First-principles data

Formula	Space group	Theory	g(EF) [per eV per atom]
Sr2PtGa3	Fmmm	r2SCAN meta-GGA	0.55
orthorhombic Ti₃Pt₄Cu	Pmma	r2SCAN meta-GGA	0.44
hexagonal CaNi₂Al	P6₃/mmc	r2SCAN meta-GGA	0.58
tetragonal Rh₂CuInB	P4/mmm	r2SCAN meta-GGA	0.24
trigonal ordered Sr₀.₅Ca₀.₅AuP	P-3m1	r2SCAN meta-GGA	0.045
monoclinic La₂PdCu₆Al₃	P2/m	r2SCAN meta-GGA	0.47
tetragonal ordered Hf₀.₇₅Ti₀.₂₅Fe	P4/mmm	r2SCAN meta-GGA	0.23
monoclinic Hf₂Fe₂Si₂C	C2/m	r2SCAN meta-GGA	0.35
trigonal La₃MgGa₂	P-3m1	r2SCAN meta-GGA	0.65
orthorhombic PtCu₅Al₆	Immm	r2SCAN meta-GGA	0.21
orthorhombic La₂Zn₅In	Cmcm	r2SCAN meta-GGA	0.50
TiP-type hafnium phosphide	-	r2SCAN meta-GGA	0.27
orthorhombic Sc₅VRu₆	Cmmm	r2SCAN meta-GGA	0.65
cubic CaMgAg₄	F-43m	r2SCAN meta-GGA	0.47
orthorhombic Sc₄AsSe₃	Cmmm	r2SCAN meta-GGA	0.52
tetragonal Ta₅W₄Rh	P4/mmm	r2SCAN meta-GGA	0.53